Calculated properties

rev-vdW-DF2 predicts that Sn on Mo's site beside an adatom of H in free-standing monolayer 2H-MoS2 (remark: such values missed their lab check) has a transition level above valence band (+1/0) of 0.09 eV, a transition level below conduction band (+1/0) of 1.64 eV, a transition level relative to the vacuum level (+1/0) of -6.07 eV, a transition level above valence band (0/-1) of 0.93 eV, a transition level below conduction band (0/-1) of 0.80 eV and a transition level relative to the vacuum level (0/-1) of -5.23 eV. r²SCAN gives an additional gallium atom in the amorphous TiB2 matrix (initial guess: largest voids, structure relaxed, mean across sites) (remark: this method missed its lab check; a learned potential made the glass; other atoms move most in some hops; the glass settled further at some sites; single hops understate the barrier to diffusion) a barrier of the easiest single hop of 1.55 eV. HSE06 gives a manganese-on-boron substitution in c-boron phosphide (remark: less sure for a partly filled d or f shell; this method missed its lab check) a transition level above valence band (+1/0) of 0.27 eV, a transition level below conduction band (+1/0) of 1.69 eV, a transition level above valence band (0/-1) of 1.61 eV and a transition level below conduction band (0/-1) of 0.35 eV. HSE06 ΔSCF on r2SCAN geometries gives the molybdenum–oxygen complex (Mo_In–O_i) in bixbyite indium sesquioxide (space group No. 206) (charge +3, on the In site with 6 O at 2.13 to 2.23 Å, atom: In with 6 O at 2.08 to 2.41 Å, 3.3 Å from the defect) (remark: such values missed their lab check, which had only other elements) a core-level In 3d binding-energy shift (relative to the same site in the perfect crystal) of 1.29 eV and a core-level In 3d binding-energy shift (relative to the mean over In's sites in the perfect crystal) of 1.31 eV.